Calculated properties

At the r2SCAN+rVV10 with HSE06 band edges level, P-4m2 InGaSb2(001) [zincblende (100)] on P3121 Te(10-10) shows a VBO (film − the substrate) of 0.379 eV and a CBO (film − the substrate) of 0.0794 eV. According to r2SCAN+rVV10, the Hf₃Ge₂(110) [P4/mbm]/ScAl₃N₄(010) [Cm] [wurtzite (11-20)] interface has a minimum atom–atom distance between film and substrate of 1.98 angstrom and an interfacial dipole of 1.44 eV. At the r2SCAN+rVV10 level, the Ir(111) [Fm3̄m]/SrZn₂P₂(0001) [P3̄m1] interface (remark: this method failed a lab check: work of separation) shows a work of separation of 2.10 J m⁻². According to r2SCAN+rVV10 with HSE06 band edges, Cu(111) [Fm3̄m] deposited on Cu₂SnS₃(010) [Cc] (remark: this method failed a lab check: a barrier's change between two metals on one substrate) has a Φ_Bn of -0.0902 eV and a Φ_Bp of 0.693 eV.